Calculated properties

Compound & Symmetry & Method & Formation energy from the elements [eV atom⁻¹] \\
\hline
monoclinic ZnCdMg2O4 & Cm & DFT-HSE06 & -2.0 \\